Formula	Space group	Theory	Absorption of a small sphere in water (400 to 700 nm) [μm²/μm³]	Absorption of a small sphere in water (700 to 1350 nm) [μm²/μm³]
orthorhombic Mo<sub>4</sub>NbTa	Cmmm, #65	r2SCAN	9.8	3.9